DFT results

| compound | space group | theory | energy of mixing from CdCaAsCl and CdCaPCl in the P-6m2 structure [meV/atom] |
|---|---|---|---|
| orthorhombic Cd2Ca2AsPCl2 | Pmm2 | PBE+D4 | -0.182 |